Computed values

crystal & symmetry & system & functional & remark & result \\
\hline
rutile SnO$_2$ & - & N$_\text{O}$–N$_\text{O}$ complex, charge 0, spin 1, about C2h symmetry, nucleus: O with 3 Sn at 2.04 to 2.08 Å, 2.66 Å from the atom with the most spin, mean of 2 alike & DD-PBE0 on HSE06 geometries & - & ¹⁷O isotropic hyperfine coupling constant 2.81 MHz; anisotropic ¹⁷O hyperfine coupling constant b (A∥ = a + 2b) -0.59 MHz; electric quadrupole interaction constant eQV_zz/h of O-17 6.24 MHz; Voronoi spin population of the atom 0.000 electrons \\
the reaction Si3H8* → SiH3SiH2* + SiH3* on Co/Si-terminated CoSi(100) precovered with 13.7 Si per nm² & - & 1.17 nm² cell & rev-vdW-DF2 & this method missed its lab check on clean surfaces' barriers; it binds differently on the clean surface & ΔE$_a$,app (covered − clean), with gas-phase reference states 3.44 eV \\
C_O near the a-HfO$_2$/a-InGa$_3$Zn$_2$O$_8$ interface & - & 1.9 Å deep in a-InGa$_3$Zn$_2$O$_8$, measured from interface 1 & HISS & one site in one model; one charge is only metastable; the glass itself may hold the carrier; includes a wider rearrangement of the stack; the same calculation in HSE06 missed its lab check & ε(+4/+2) − E$_{VBM}$, a-InGa$_3$Zn$_2$O$_8$ 3.93 eV; ε(+2/-2) − E$_{VBM}$, a-InGa$_3$Zn$_2$O$_8$ 4.47 eV \\
gaseous WOCl4(PMe3) & - & name: tetrachlorooxo(trimethylphosphine)tungsten & G0W0@ωB97X-D3(BJ)//ωB97X-D3(BJ) & not checked against measurements & ionization energy of occupied level 25, counted from the highest, degenerate levels grouped 23.4 eV; ionization energy of occupied level 26, counted from the highest, degenerate levels grouped 24.5 eV; ionization energy of occupied level 27, counted from the highest, degenerate levels grouped 24.9 eV; ionization energy of occupied level 28, counted from the highest, degenerate levels grouped 25.3 eV; ionization energy of occupied level 29, counted from the highest, degenerate levels grouped 28.8 eV \\
hydrogen interstitial near the h-BN–1L WSe$_2$ interface & - & 0.5 Å into monolayer WSe$_2$ from interface 2, bonded to 1 N in charge state +1 and to 1 B in charge state -1 & HSE06+D3(BJ) & one site in one model; shallow levels aren't counted; includes a wider rearrangement of the stack & stable charge q (E$_F$ at the ML WSe$_2$ VBM) 1 e; ground-state defect charge q with ε$_F$ at the monolayer WSe$_2$ conduction-band minimum -1 e \\
AlAs & F$\bar{4}$3m & struck As lattice atom, PKA bonded to 4 Al, 144-atom supercell, T = 0 K, recoil about 3° off [100] and 52° from the direction to a bonded neighbor, impact parameter 1.9 Å with the Al atom 4.3 Å ahead, single trajectory at a PKA energy of 13.1 eV & HSE06 on r²SCAN geometries & not checked against measurements & maximum potential energy along the trajectory relative to the perfect crystal 11.25 eV \\
zircon-type HfSiO$_4$ & - & F$_\text{O}$–F$_\text{O}$ complex, charge +1, spin 1/2, about C2 symmetry, nucleus: Si with 2 O at 1.63 Å and 2 F at 1.79 Å, with the most spin & HSE06 & this charge is never the stable one; the isotropic part lacks core polarization & Fermi-contact hyperfine coupling a for silicon-29 -1380 MHz; anisotropic ²⁹Si hyperfine constant b (A∥ = a + 2b) -52.8 MHz \\
the reaction Nb(CH3)3Cl2* → Nb(CH3)3Cl* + Cl* on Si-terminated NbSi2(10-12) precovered with 5.2 I per nm² & - & 1.53 nm² cell & optB88-vdW//rev-vdW-DF2 & the same calculation in rev-vdW-DF2 missed its lab check on clean surfaces' barriers; the surface itself rearranges; the layer rearranges into a higher form than its reference, and a lower one may exist; it binds differently on the clean surface & ΔE$_a$,app (covered − clean), with gas-phase reference states 2.60 eV \\